| formula | symmetry | system | functional | hole effective mass mh* harmonically averaged over directions [m₀] |
|---|---|---|---|---|
| Tl2CdTiS4 | I-42m | - | GGA-PBEsol | 0.690 |
| hcp Ar | P63/mmc | at 4 GPa | rVV10 | 1.642 |